DFT results

BaAg2AlSe4 in I222, #23, (001)-oriented surface, film thickness 12.0 Å by r²SCAN => work function 5.8 eV
Sr2In4O7N in P1, #1, pair in the close arrangement by vdW-DF-C09 (remark: doubtful: it includes the strain energy of another functional's geometry) => interaction energy of the pair (negative for attraction) -0.162 eV
Ti3Zn2N in P4_132, #213, neutral interstitial hydrogen (H_i), supercell of 24 atoms by r²SCAN => density of states within about 0.4 eV of the Fermi level 0.815 states/eV per atom
Y2CrMoCSi2 in Cm, (010) surface, 9.3 Å film by r²SCAN => work function 3.8 eV
fcc cobalt metal, (111)-oriented surface, film thickness 4.0 Å by PBEsol+DMFT => largest lasting moment of a d shell in the paramagnet 0.912 μB, largest instantaneous moment of a d shell 1.660 μB, mass enhancement of the quasiparticles 2.572
rubidium silver bismuth chloride (Rb2AgBiCl6) in I4/m, #87, oxygen incorporated on the chlorine sublattice (O_Cl) (4-fold site), 1 out of 18 by PBEsol => calculated gap between filled and empty levels 0.000 eV
MnFe2Al in I4/mmm, #139, silicon incorporated on the aluminum sublattice (Si_Al), 1 out of 8 by PBEsol (remark: doubtful: the moment doesn't fit the electron count, so bands are partly filled on this k-mesh) => net spin moment of the cell 0.504 μB, largest spin moment on one atom 2.270 μB
two-layer pseudowollastonite (monocalcium silicate), antimony incorporated on the silicon sublattice (Sb_Si) (site 1 of 2), 1 out of 6 by OFR2 => net spin moment of the cell 1 μB, largest spin moment on one atom 0.253 μB
Mo4SSe6Te in P3m1, neutral Se interstitial, 48-atom cell by r²SCAN+D3(BJ) (remark: doubtful: the cells may differ in a second way, such as a distortion that only some of them made, so their differences needn't come from the stated change) => largest shift of a host atom 1.608 Å
NaIrS2 in P-3m1, #164, (10-10)-oriented surface, film thickness 6.3 Å by PBEsol => electron affinity 4.8 eV
Hf2SnSe6 in C2/m, #12, 2D slab, 2 ML by HSE06+D3 => cleavage energy 0.2 J/m2
CoNiCu2 in R-3m, (11-20) surface, 3.7 Å film by PBEsol+DMFT => largest lasting moment of a d shell in the paramagnet 1.492 μB, largest instantaneous moment of a d shell 1.804 μB, mass enhancement of the quasiparticles 4.572
BaCaAg2As2 in P-3m1, Pb substituting for Ag, 1 in 8 by HSE06 (remark: doubtful: it includes the strain energy of another functional's geometry) => substitution energy 1.8 eV
WMoS4 in Pc, sheet, 2 layers by rev-vdW-DF2 (remark: doubtful) => ionization energy 5.6 eV
Ta4IrCo in P4/mcc, #124, (101)-oriented surface, film thickness 9.8 Å by HISS (remark: doubtful: it includes the strain energy of another functional's geometry) => surface energy 3.0 J/m2
Pb7S2Se2Te3 in C2/m, #12, neutral selenium on the sulfur site (Se_S), 42-atom cell, μ_i = μ_i(pure element) by HSE06 => defect formation energy -0.1 eV